Calculated properties

Formula & System & Functional & Remark & Result \\
\hline
ligand-exchange reaction AlH(CH3)2 + SiH3N(CH3)2 → AlH(N(CH3)2)(CH3) + SiH3CH3 in the gas phase & - & transition-state theory with Eckart tunneling on CCSD(T)//ωB97X-D3(BJ) & not checked against measurements; overstated, as the saddle lies below the reactants & log₁₀ of the second-order rate constant (cm³ molecule⁻¹ s⁻¹) in the infinite-pressure limit at 100 °C -18.6; log₁₀ of the second-order rate constant (cm³ molecule⁻¹ s⁻¹) in the infinite-pressure limit at 200 °C -18.2; log₁₀ of the second-order rate constant (cm³ molecule⁻¹ s⁻¹) in the infinite-pressure limit at 300 °C -17.8; log₁₀ of the second-order rate constant (cm³ molecule⁻¹ s⁻¹) in the infinite-pressure limit at 400 °C -17.5 \\
gas-phase reaction SiCl(CH3)3 + SiH3N(CH3)2 → Si(CH3)3(N(CH3)2) + SiH3Cl & - & transition-state theory with Eckart tunneling on r²SCAN-D4//ωB97X-D3(BJ) & not checked against measurements & log₁₀ of the second-order rate constant (cm³ molecule⁻¹ s⁻¹) in the infinite-pressure limit at 100 °C -33.4; log₁₀ of the second-order rate constant (cm³ molecule⁻¹ s⁻¹) in the infinite-pressure limit at 200 °C -29.9; log₁₀ of the second-order rate constant (cm³ molecule⁻¹ s⁻¹) in the infinite-pressure limit at 300 °C -27.5; log₁₀ of the second-order rate constant (cm³ molecule⁻¹ s⁻¹) in the infinite-pressure limit at 400 °C -25.8 \\
gas-phase abstraction Ni(tmeda)Cl2 + SiH3 → Ni(tmeda)Cl + SiH3Cl & tmeda: tetramethylethylenediamine & transition-state theory with Eckart tunneling on PW6B95-D3(BJ)//ωB97X-D3(BJ) (ωB97X-V for some structures) & not checked against measurements; in ωB97M-V at 300 °C it's limited by collisions, so only an upper bound; overstated, as the saddle lies below the reactants & log₁₀ of the second-order rate constant (cm³ molecule⁻¹ s⁻¹) in the infinite-pressure limit at 100 °C -9.4; log₁₀ of the second-order rate constant (cm³ molecule⁻¹ s⁻¹) in the infinite-pressure limit at 200 °C -9.3; log₁₀ of the second-order rate constant (cm³ molecule⁻¹ s⁻¹) in the infinite-pressure limit at 300 °C -9.3; log₁₀ of the second-order rate constant (cm³ molecule⁻¹ s⁻¹) in the infinite-pressure limit at 400 °C -9.2 \\
formation of PtF5 and CH3F from PtF6 and CH3 via gas-phase abstraction & - & transition-state theory with Eckart tunneling on ωB97M-V//ωB97X-D3(BJ) & not checked against measurements; spin-contaminated; part of the path wasn't followed, so the barrier may be higher; overstated, as the saddle lies below the reactants; the pair may be trapped as a complex; strong spin-orbit coupling is left out & log₁₀ of the second-order rate constant (cm³ molecule⁻¹ s⁻¹) in the infinite-pressure limit at 100 °C -9.9; log₁₀ of the second-order rate constant (cm³ molecule⁻¹ s⁻¹) in the infinite-pressure limit at 200 °C -9.8; log₁₀ of the second-order rate constant (cm³ molecule⁻¹ s⁻¹) in the infinite-pressure limit at 300 °C -9.8; log₁₀ of the second-order rate constant (cm³ molecule⁻¹ s⁻¹) in the infinite-pressure limit at 400 °C -9.8 \\
the gas-phase reaction MoO2Br2 + Si(OCH3)(OSiH3)3 → MoO(OSi(OSiH3)3)(CH3O)Br2 & second reactant: a molecular model of a methoxy group; surface modeled: silica & transition-state theory with Eckart tunneling on ωB97M-V//ωB97X-D3(BJ) & not checked against measurements; part of the path wasn't followed, so the barrier may be higher & log₁₀ of the second-order rate constant (cm³ molecule⁻¹ s⁻¹) in the infinite-pressure limit at 100 °C -24.1; log₁₀ of the second-order rate constant (cm³ molecule⁻¹ s⁻¹) in the infinite-pressure limit at 200 °C -22.7; log₁₀ of the second-order rate constant (cm³ molecule⁻¹ s⁻¹) in the infinite-pressure limit at 300 °C -21.8; log₁₀ of the second-order rate constant (cm³ molecule⁻¹ s⁻¹) in the infinite-pressure limit at 400 °C -21.2 \\
gas-phase oxidative addition of NH3 to IrCl(CO)3 to form IrH(NH2)Cl(CO)3 & - & transition-state theory with Eckart tunneling on r²SCAN-D4//ωB97X-D3(BJ) & the same calculation in ωB97M-V missed its lab check on rates; may be far slower at low pressure & log₁₀ of the second-order rate constant (cm³ molecule⁻¹ s⁻¹) in the infinite-pressure limit at 100 °C -34.2; log₁₀ of the second-order rate constant (cm³ molecule⁻¹ s⁻¹) in the infinite-pressure limit at 200 °C -29.9; log₁₀ of the second-order rate constant (cm³ molecule⁻¹ s⁻¹) in the infinite-pressure limit at 300 °C -27.0; log₁₀ of the second-order rate constant (cm³ molecule⁻¹ s⁻¹) in the infinite-pressure limit at 400 °C -24.9 \\
gas-phase reaction Ru(tmm)(CO)2 + C6H5OH → RuH(OC6H5)(tmm)(CO)2 & second reactant: a molecular model of a phenolic hydroxyl; surface modeled: an oxidised carbon mask, or a resist; tmm: trimethylenemethane & transition-state theory with Eckart tunneling on PW6B95-D3(BJ)//ωB97X-D3(BJ) (ωB97X-V for some structures) & not checked against measurements; in ωB97M-V at 300 °C it's limited by the product's own Gibbs energy, so only an upper bound; a species has a lower, rearranged form; a lower saddle may exist; needs a change of spin, so may be far slower; a species is a high-lying triplet, not what would really form & log10 of the singlet-channel high-pressure limiting rate coefficient in cm³ molecule⁻¹ s⁻¹ at 100 °C -36.2; log10 of the singlet-channel high-pressure limiting rate coefficient in cm³ molecule⁻¹ s⁻¹ at 200 °C -31.4; log10 of the singlet-channel high-pressure limiting rate coefficient in cm³ molecule⁻¹ s⁻¹ at 300 °C -28.2; log10 of the singlet-channel high-pressure limiting rate coefficient in cm³ molecule⁻¹ s⁻¹ at 400 °C -26.0 \\
gas-phase abstraction Co(acac)2 + H → Co(CH3C(O)CHC(CH2)O)(acac) + H2 & acac: acetylacetonate & transition-state theory with Eckart tunneling on ωB97M-V//ωB97X-D3(BJ) & not checked against measurements & log₁₀ of the second-order rate constant (cm³ molecule⁻¹ s⁻¹) in the infinite-pressure limit at 100 °C -14.4; log₁₀ of the second-order rate constant (cm³ molecule⁻¹ s⁻¹) in the infinite-pressure limit at 200 °C -13.6; log₁₀ of the second-order rate constant (cm³ molecule⁻¹ s⁻¹) in the infinite-pressure limit at 300 °C -13.0; log₁₀ of the second-order rate constant (cm³ molecule⁻¹ s⁻¹) in the infinite-pressure limit at 400 °C -12.6 \\
the gas-phase abstraction Ir(EtCp)(cod) + OH → Ir(cyclo[C(CH2CH2)CHCHCHCH])(cod) + H2O & cod: 1,5-cyclooctadiene & transition-state theory with Eckart tunneling on ωB97M-V//ωB97X-D3(BJ) & not checked against measurements; overstated, as the saddle lies below the reactants & log₁₀ of the second-order rate constant (cm³ molecule⁻¹ s⁻¹) in the infinite-pressure limit at 100 °C -12.1; log₁₀ of the second-order rate constant (cm³ molecule⁻¹ s⁻¹) in the infinite-pressure limit at 200 °C -12.4; log₁₀ of the second-order rate constant (cm³ molecule⁻¹ s⁻¹) in the infinite-pressure limit at 300 °C -12.6; log₁₀ of the second-order rate constant (cm³ molecule⁻¹ s⁻¹) in the infinite-pressure limit at 400 °C -12.7 \\
gas-phase ligand exchange between SiBr4 and AlH(CH3)2 to form SiHBr3 and Al(CH3)2Br & - & transition-state theory with Eckart tunneling on r²SCAN-D4//ωB97X-D3(BJ) & not checked against measurements; overstated, as the saddle lies below the reactants & log₁₀ of the second-order rate constant (cm³ molecule⁻¹ s⁻¹) in the infinite-pressure limit at 100 °C -14.7; log₁₀ of the second-order rate constant (cm³ molecule⁻¹ s⁻¹) in the infinite-pressure limit at 200 °C -14.7; log₁₀ of the second-order rate constant (cm³ molecule⁻¹ s⁻¹) in the infinite-pressure limit at 300 °C -14.7; log₁₀ of the second-order rate constant (cm³ molecule⁻¹ s⁻¹) in the infinite-pressure limit at 400 °C -14.6 \\
the gas-phase reaction MoO2Br2 + cyclo[OSiH2OSiH2OSiH2] → MoO2(OSiH2OSiH2OSiH2Br)Br & second reactant: a molecular model of a siloxane ring of three Si; surface modeled: silica & transition-state theory with Eckart tunneling on PBE0-D3(BJ)//ωB97X-D3(BJ) & not checked against measurements & log₁₀ of the second-order rate constant (cm³ molecule⁻¹ s⁻¹) in the infinite-pressure limit at 100 °C -27.1; log₁₀ of the second-order rate constant (cm³ molecule⁻¹ s⁻¹) in the infinite-pressure limit at 200 °C -24.6; log₁₀ of the second-order rate constant (cm³ molecule⁻¹ s⁻¹) in the infinite-pressure limit at 300 °C -22.9; log₁₀ of the second-order rate constant (cm³ molecule⁻¹ s⁻¹) in the infinite-pressure limit at 400 °C -21.7 \\
gas-phase abstraction TiCpCl3 + CH3 → TiCpCl2 + CH3Cl & - & transition-state theory with Eckart tunneling on ωB97M-V//ωB97X-D3(BJ) & not checked against measurements & log₁₀ of the second-order rate constant (cm³ molecule⁻¹ s⁻¹) in the infinite-pressure limit at 100 °C -19.8; log₁₀ of the second-order rate constant (cm³ molecule⁻¹ s⁻¹) in the infinite-pressure limit at 200 °C -18.4; log₁₀ of the second-order rate constant (cm³ molecule⁻¹ s⁻¹) in the infinite-pressure limit at 300 °C -17.6; log₁₀ of the second-order rate constant (cm³ molecule⁻¹ s⁻¹) in the infinite-pressure limit at 400 °C -16.9 \\